Simulation summary

r²SCAN-L run on Mg14AgIn in P4/mmm, neutral vacant Mg site (Va_Mg) (site 4 of 5), 32-atom cell finished: electronic DOS in a window of about ±0.4 eV centered on the Fermi energy = 0.448 states/eV per atom
DFT-HSE06 run on Mg4IrRh3 in R-3m, neutral vacant Ir site (Va_Ir), 32-atom cell, from the pure elements (remark: doubtful: it includes the strain energy of another functional's geometry) finished: E_f = 0.91 eV